Computed values

| compound | symmetry | functional | remark | formation energy from the elements [eV per atom] |
|---|---|---|---|---|
| orthorhombic RbCaBr2I | Pmma, No. 51 | MACE-MPA-0 (machine-learned potential) | - | -1.96 |
| monoclinic InCu7O4 | P2/m, No. 10 | GGA-PBE | doubtful | -0.43 |